Simulation summary

Within r²SCAN, tetragonal GaNi2W [#123] is found to have an elastic Debye temperature of 383.1 K.